trigonal PtMoSe<sub>3</sub>Te (space group P3m1, no. 156) was studied in PBE+D3(BJ), where its E<sub>form</sub> equals -0.27 eV atom⁻¹.